First-principles data

## 4H-carborundum, O_i-H_i associate, 4H polytype, charge 0, spin 1/2, about C1 symmetry
DD-PBE0 on HSE06 geometries results
remark: this charge is never the stable one
spin population summed over all C atoms: 0.29 electrons
spin population summed over all H atoms: 0.01 electrons
spin population summed over all O atoms: 0.01 electrons
spin population summed over all Si atoms: 0.69 electrons